With r2SCAN+rVV10, we obtain for a surface Cu atom (bonded to 9 Cu, and to N of the adsorbate; 0.3 Å above the adsorbate-free surface's top heavy atom; one of 2 alike) beside intact adsorbed Hf(NEtMe)4 on bare Cu(111) surface (0.67 nm⁻² coverage) a smallest bonded Cu–Cu distance of 2.55 Å, a longest Cu-Cu bond distance of 2.69 Å and a substrate–adsorbate bond distance d(Cu–N) of 2.26 Å.